Calculated properties

| crystal | case | method | remark | quadrupole coupling C_Q of ¹¹⁵In [MHz] |
|---|---|---|---|---|
| InGaZnO<sub>4</sub> in the amorphous phase | In atom (bonded to 6 O; 3.53 Å from the defect) at interstitial H (charge -1; as a hydroxyl; nearest metals Ga at 2.2 Å, Ga at 2.5 Å, Ga at 2.7 Å, Zn at 2.8 Å and In at 3.0 Å) | LAK on r²SCAN geometries | such values missed their lab check, which had only other elements; a learned potential made the glass; metals trap two of the electrons, and in HSE06 such forms are almost never as stable as charge +1; includes a lasting rearrangement of the glass | -133 |